{"formula": "AlF3", "case": "recoiling Al atom, α-AlF3 structure, bonded to 6 F, 176-atom cell at 0 K, kicked about 3° off [10-10], 40° from pointing at a bonded neighbour, on a line that passes 1.1 Å from the F atom 1.4 Å ahead, one trajectory after a recoil of 81 eV", "xc": "r2SCAN molecular dynamics", "E_kin of the PKA at 3.28 fs [eV]": 72.31, "E_kin of the PKA at 4.72 fs [eV]": 65.56, "E_kin of the PKA at 7.28 fs [eV]": 62.15, "E_kin of the PKA at 11.01 fs [eV]": 59.45, "E_kin of the PKA at 15.95 fs [eV]": 52.77, "E_kin of the PKA at 23.67 fs [eV]": 28.39}